Computed values

DFT-r2SCAN predicts that NiPdF6 [R-3] has an atomic volume of 11.6 A^3/atom.

PBEsol+D3 predicts that neutral Vac_Sb (site 1 of 4) in In3AsSb2 [P3m1] (36-atom supercell, elemental reference states) (remark: doubtful: it includes the strain energy of another functional's geometry) has a defect formation energy of 2.35 eV.